Computed values

r2SCAN+rVV10 run on bare TiN(100) slab, reaction Mo(cht)(CO)3 → Mo(cht)(CO)2* + CO* (and then CO leaves to the gas; Mo(cht)(CO)3 = tricarbonyl(cycloheptatriene)molybdenum) at a full inhibitor layer of pyridine (bound by pyridine → C5H4N* + ½ H2; 4.5 per nm²), less one molecule per cell,, 1.78 nm² of surface per supercell (remark: not checked against measurements; a spectator ligand has slipped on or left its metal; an unconfirmed saddle; its electronic state is in doubt) finished: energy barrier with respect to the adsorbed state = 1.78 eV
transition-state theory on rev-vdW-DF2//r2SCAN+rVV10 run on bare Ru(10-10), MoO2Cl2 adsorbed on a full inhibitor layer of (dimethylamino)trimethylsilane (bound by SiMe3(NMe2) → SiC5H14N* + ½ H2; 2.2 per nm²), less one molecule per cell,, 0.92 nm² cell, gas at 10 Pa (remark: not checked against measurements; its electronic state is in doubt; r2SCAN+rVV10's magnetism here may be an artefact; with estimated vibrations) finished: log10(equilibrium coverage) of the molecularly adsorbed species at 400 °C, as a fraction of sites and with reactions neglected = 0.0
transition-state theory on optB88-vdW//r2SCAN+rVV10 run on low-cristobalite SiO2(101) carrying 4.9 Si-H moieties per nm², reaction Si-H* + Mo(PhEt)2 → Si-Mo(PhEt)(PhEt·H)* (Mo(PhEt)2 = bis(ethylbenzene)molybdenum), 1.63 nm² periodic slab, gas held at 10 Pa (remark: r2SCAN+rVV10 missed its lab check on sticking probabilities; a lower path may exist; the path runs on past a lower product; the saddle may be that of another motion; with estimated vibrations) finished: log10 kr (reverse reaction, kr in s⁻¹) at 250 °C = 9.6
optB88-vdW//r2SCAN+rVV10 run on bare (110) face of tungsten, MoF6 adsorbed on a full inhibitor layer of ethanol (bound by EtOH → C2H5O* + ½ H2; 6.7 per nm²), 1.48 nm² of surface per supercell (remark: not checked against measurements; it binds more strongly between the inhibitors; the adsorbed precursor is ionized, so this holds only at about one per cell) finished: adsorption energy of the intact molecule, negative when bound = -1.81 eV
HSE06-D3(BJ)//r2SCAN+rVV10 run on chlorinated m-HfO2(-111) (2.3 terminal Cl/nm², 6.9 bridging Cl/nm²), tetrakis(ethylmethylamido)hafnium adsorbed, 1.31 nm² of surface per supercell (remark: not checked against measurements; includes the strain of a crowded layer) finished: adsorption energy of the intact molecule, negative when bound = -1.01 eV
r2SCAN+rVV10 run on bare (111) face of copper, HfCl4 adsorbed on a full inhibitor layer of phenylphosphonic acid (bound by PhPO3H2 → PC6H6O3* + ½ H2; 4.7 per nm²), 1.48 nm² of surface per supercell (remark: not checked against measurements) finished: adsorption energy of the intact molecule, negative when bound = -0.44 eV